DFT results

PET-OMat-S (machine-learned potential) run on LaAuAsH (space group P3m1) finished: formation energy = -0.81 eV/atom
optB86b-vdW run on RhAl3 (space group P63/mmc) (remark: doubtful: it includes the strain energy of another functional's geometry) finished: formation energy = -0.62 eV/atom
PET-OMAD-S (machine-learned potential) run on InGaSb₂Se₂Te₄ (space group Pm) (remark: doubtful: it includes the strain energy of another functional's geometry) finished: formation energy = -0.21 eV/atom
vdW-DF3-opt2 run on Hf₃C₂N (space group P-3m1) (remark: doubtful: it includes the strain energy of another functional's geometry) finished: formation energy = -1.43 eV/atom
HSE06 run on Sr₂BiSbO₂Te₃ (space group Cm) finished: formation energy = -1.44 eV/atom
r2SCAN run on MnFe2Pt8 (space group C2/m) finished: formation energy = -0.34 eV/atom
PBEsol run on In2BSb3 (space group I-4m2) finished: formation energy = 0.29 eV/atom
PBEsol run on Pb3Sn2SeTe4 (space group Imm2) finished: formation energy = -0.36 eV/atom